Calculated properties

DD-RSH-CAM+SOC gives SnPt3S8 (#12) a calculated bandgap of 1.47 eV.